According to r2SCAN + Landauer transport, Mo solutes at the coherent Σ3 (112) twin, tilt axis [1-10], in bcc W (solute in place of W, solute density per area 2.71 nm⁻²) (remark: this method missed its lab check on pure metals' clean boundaries; may not be converged) has a solute-induced increase in specific grain boundary resistance of -0.005 fΩ m², a specific resistance of 0.990 fΩ m², a R̄ of 45.3 % and a ballistic Landauer conductance per unit area of 0.4577 ×10¹⁵ S/m².

At the LAK + Landauer transport level, N at the Σ9 symmetric tilt GB in fcc Ir with boundary plane (114) and tilt axis [1-10] (at interstitial sites, 3.19 atoms nm⁻² of solute) (remark: the same calculation in r2SCAN missed its lab check on pure metals' clean boundaries; a lower structure may exist; may not be converged) shows a solute-induced increase in specific grain boundary resistance of 0.071 fΩ m², a specific resistance of 0.641 fΩ m², a R̄ of 56.4 % and a ballistic Landauer conductance per unit area of 0.8809 ×10¹⁵ S/m².